We ran r²SCAN+U + spin-orbit coupling on orthorhombic La4NiO8 (space group Cmmm) (remark: The undoped crystal's own electrons and holes change the coefficient by 10 μV/K or more up to 10¹⁹ per cm³ at 900 K, and the second set's often at heavier doping and lower temperature too. Those values hang on the gap, and on giving electrons and holes the same relaxation time. HSE06 gives these bands a gap of 2.18 eV) and found that its intrinsic charge-carrier density (ni, 600 K) is 2.4e+16 cm^-3 and its intrinsic charge-carrier density (ni, 900 K) is 1.5e+18 cm^-3.